First-principles data

Within r2SCAN, CsFeGaF$_6$ (P312) is found to have a formation energy of -2.79 eV/atom. Within r2SCAN, HfZr$_2$NbZn$_8$ (Cm) is found to have a lattice constant a of 8.877 Å, a lattice constant b of 5.125 Å and a lattice constant c of 8.913 Å. The neutral Sn$_{\mathrm{Pd}}$ defect in PdSnS (Pca2$_1$) (24-atom cell, from the pure elements) was studied in r2SCAN+rVV10+SOC, where its formation energy equals 1.99 eV. Within PET-OMAD-S (machine-learned potential), ordered Hf$_{0.8}$Ti$_{0.2}$Zn (P4/mmm) is found to have a lowest optical phonon at the zone centre (negative if imaginary) of 52.33 cm⁻¹. An atomically thin sheet of ZrGeSeTe$_3$ (Cmc2$_1$) (1 layer) was studied in r2SCAN+D3(BJ)-ATM, where its ionization potential equals 5.02 eV. SrYAuSe$_3$ (P2$_1$/m) was studied in PET-OMAD-S (machine-learned potential), where its formation energy equals -1.49 eV/atom. A neutral Nb vacancy in Ba2NbN3 (C2/c) (24-atom cell, from the pure elements) was studied in PBEsol, where its formation energy equals 11.82 eV. Within HSE06, Ti3In (Fm-3m) is found to have a magnetic moment of 0.58 μB/atom.